DFT results

Q: What does r2SCAN give for a Zn atom (bonded to 4 O; 2.40 Å from the defect) at interstitial H (charge +1; as a hydroxyl; nearest metals Ga at 2.3 Å, Zn at 2.4 Å, Zn at 2.4 Å, Ga at 2.7 Å and Ga at 3.0 Å) in amorphous In-Ga-Zn oxide (In:Ga:Zn = 1:4:1) (remark: such values missed their lab check; a learned potential made the glass; the sign means little, as η is near 1)?
A: The nuclear quadrupole coupling constant C_Q of ⁶⁷Zn is -28.3 MHz and the EFG tensor asymmetry is 0.94.